compound; symmetry; system; functional; remark; result
Ag3CuIn8; C222; -3% biaxial strain in the (001) plane; r2SCAN meta-GGA; doubtful; "density of states within about 0.4 eV of the Fermi energy 0.299 states/eV per atom; energy relative to the unstrained structure 20.50 meV per atom"
Ta4OSe7; No. 156; -; DFT (PBEsol); doubtful; density of states within about 0.4 eV of the Fermi energy 0.649 states/eV per atom
ReSeS; No. 187; -; DFT-LDA; -; density of states within about 0.4 eV of the Fermi energy 0.720 states/eV per atom
GaB5N4As2; No. 156; under 8 GPa pressure; DFT-LDA; doubtful; density of states within about 0.4 eV of the Fermi energy 0.111 states/eV per atom
TaAlSe4; No. 187; -; DFT-LDA; doubtful; density of states within about 0.4 eV of the Fermi energy 0.687 states/eV per atom
NbSiC2; No. 156; ordered, space group P3m1, 38% unlike pairs; DFT (PBEsol); -; "density of states within about 0.4 eV of the Fermi energy 0.400 states/eV per atom; energy relative to the ordered P63mc structure -30.30 meV per atom"
Si6Ge3CSn2; No. 8; (001) plane strained biaxially by -1.5%; DFT (PBEsol); -; density of states within about 0.4 eV of the Fermi energy 0.125 states/eV per atom
WNb2CN2; No. 38; -; DFT (PBE); -; density of states within about 0.4 eV of the Fermi energy 0.129 states/eV per atom
MoSnSe4; Imma; -; DFT (PBEsol); -; density of states within about 0.4 eV of the Fermi energy 0.499 states/eV per atom
Mo3NbS8; No. 187; [0001] axis strained uniaxially by -0.75%; GFN1-xTB (tight binding); doubtful: it relaxed to a cell whose proportions differ from the given one's by over 8%; "density of states within about 0.4 eV of the Fermi energy 0.228 states/eV per atom; energy relative to the unstrained structure 0.277 meV per atom; axial stress under uniaxial loading (tensile positive) -0.687 GPa"
TaGaTe4; No. 10; with the lattice vectors of GaVTe4; DFT-LDA; -; density of states within about 0.4 eV of the Fermi energy 0.457 states/eV per atom
Ta2VC3; No. 164; -; r2SCAN meta-GGA; -; density of states within about 0.4 eV of the Fermi energy 0.384 states/eV per atom
Bi; Im-3m; -; DFT (PBE); -; "density of states within about 0.4 eV of the Fermi energy 0.679 states/eV per atom; energy relative to the C2/m phase 80.13 meV per atom"
Ni7PtGe2Si6; No. 6; (010) plane strained biaxially by +1.2%; DFT (PBEsol); -; "density of states within about 0.4 eV of the Fermi energy 0.300 states/eV per atom; energy relative to the unstrained structure 2.161 meV per atom; mean in-plane stress σ_∥ (positive = tensile) 2.372 GPa"
Ru2Sr3O7; No. 139; [110] axis strained uniaxially by -1.5%; DFT (PBE); -; "density of states within about 0.4 eV of the Fermi energy 0.409 states/eV per atom; spin polarization around the Fermi energy -25.46 %; highest spin magnetic moment among all atomic sites 1.335 μ_B; energy relative to the unstrained structure 1.809 meV per atom; axial stress under uniaxial loading (tensile positive) -2.431 GPa"
PtMoS4; No. 164; [0001] axis strained uniaxially by +1%; PBE+D3(BJ); -; "density of states within about 0.4 eV of the Fermi energy 0.348 states/eV per atom; energy relative to the unstrained structure 0.199 meV per atom; axial stress under uniaxial loading (tensile positive) 0.467 GPa"
Mo2CrN3; Cmc21; +1.2% biaxial strain in the (001) plane; AM05; -; density of states within about 0.4 eV of the Fermi energy 0.641 states/eV per atom
ordered Hf0.5Ti0.5N; No. 12; -; DFT (PBEsol); -; density of states within about 0.4 eV of the Fermi energy 0.389 states/eV per atom
Ni5Te8; No. 164; (11-20) plane strained biaxially by +0.8%; DFT (PBE); -; "density of states within about 0.4 eV of the Fermi energy 0.611 states/eV per atom; energy relative to the unstrained structure 0.807 meV per atom; mean in-plane stress σ_∥ (positive = tensile) 0.775 GPa"
Ti6ZrN7; No. 12; +1.6% (001) biaxial strain, out-of-plane dimension fixed; optB88-vdW; -; density of states within about 0.4 eV of the Fermi energy 0.442 states/eV per atom
FeNi2; Cmmm; -; DFT (PBEsol); -; "density of states within about 0.4 eV of the Fermi energy 0.899 states/eV per atom; spin polarization around the Fermi energy -54.83 %; highest spin magnetic moment among all atomic sites 2.667 μ_B; energy relative to the ordered I4/mmm structure -16.59 meV per atom"
SiNb2N3; No. 164; -; PBEsol+SOC; -; density of states within about 0.4 eV of the Fermi energy 0.332 states/eV per atom
Nb2TiHfO8; Pmmm; -; LAK; -; "density of states within about 0.4 eV of the Fermi energy 0.281 states/eV per atom; spin polarization around the Fermi energy 69.88 %; highest spin magnetic moment among all atomic sites 0.744 μ_B"
cubic RuBaO3; -; -; DFT (PBE); -; "density of states within about 0.4 eV of the Fermi energy 0.533 states/eV per atom; spin polarization around the Fermi energy -4.90 %; highest spin magnetic moment among all atomic sites 1.089 μ_B"
GaCuO2; No. 156; (0001) plane strained biaxially by -0.5%; PBE+D3(BJ); -; "density of states within about 0.4 eV of the Fermi energy 0.385 states/eV per atom; spin polarization around the Fermi energy -21.29 %; highest spin magnetic moment among all atomic sites 0.287 μ_B"
W2MoNbS4Se4; No. 187; -; GFN1-xTB (tight binding); -; "density of states within about 0.4 eV of the Fermi energy 0.309 states/eV per atom; Hill-averaged shear modulus G_H 27.22 GPa; E_VRH 70.38 GPa; elastic constant C11 160.0 GPa; elastic constant C12 30.09 GPa; elastic constant C13 11.97 GPa"
ordered MoSe0.5Te1.5; No. 11; [001]–[010] shear strain: +3.38%; vdW-DF-cx; -; density of states within about 0.4 eV of the Fermi energy 0.359 states/eV per atom
NiWZr; No. 74; spin-polarized, FM; DFT (PBEsol); -; "density of states within about 0.4 eV of the Fermi energy 1.232 states/eV per atom; highest spin magnetic moment among all atomic sites 0.002 μ_B; spin polarization around the Fermi energy -0.33 %"
Ga3NAsSb; No. 156; -; r2SCAN meta-GGA; -; density of states within about 0.4 eV of the Fermi energy 0.109 states/eV per atom
orthorhombic Ni2Ge; -; -; PBEsol+SOC; -; density of states within about 0.4 eV of the Fermi energy 0.491 states/eV per atom
W3NbS8; No. 25; (010) plane strained biaxially by +2.4%; GFN1-xTB (tight binding); -; "density of states within about 0.4 eV of the Fermi energy 0.320 states/eV per atom; energy relative to the unstrained structure 12.47 meV per atom; mean in-plane stress σ_∥ (positive = tensile) 4.567 GPa"
MnFe2Co2Ni7; Pmmm; -; SCAN; -; "density of states within about 0.4 eV of the Fermi energy 0.534 states/eV per atom; spin polarization around the Fermi energy -41.83 %; highest spin magnetic moment among all atomic sites 3.548 μ_B"